DFT results

When ordered NbS0.5SeTe0.5 (space group #156) is calculated with PBE, the density of states N(E) averaged over approximately E_F ± 0.2 eV is 0.964 states/eV per atom. We ran PBE on ordered Hf0.875Zr0.125C (space group #12) (at 5 GPa) and found that its d_max from Zr to its first coordination shell is 2.325 Å and its volume strain ε_V is -1.998 %. We ran PBEsol on La1 O7 Si2 Y1 (space group #5) and found that its density is 4.385 g/cm^3, its mean NN distance is 1.756 Å, its unit cell dimension a is 7.069 Å, its lattice constant b is 9.133 Å, its c is 4.730 Å and its β (conventional cell) is 100.9 °. We ran PBEsol on Ba3C (space group P63/mcm) (on the lattice of Ba3N) and found that its density of states N(E) averaged over approximately E_F ± 0.2 eV is 0.875 states/eV per atom.